First-principles data

1. ScNbFeSiGe (Cm, No. 8): DFT (LDA) (remark: doubtful: it includes the strain energy of another functional's geometry) mixing enthalpy with respect to C2/m ScNbFeSi2 and C2/m ScNbFeGe2 3.557 meV per atom